Simulation summary

At the DFT (LDA) level, ordered CdTe0.5Se0.5 (space group P-4m2, tetragonal) shows a ΔE_mix vs. F-43m CdTe and F-43m CdSe of 13.98 meV per atom.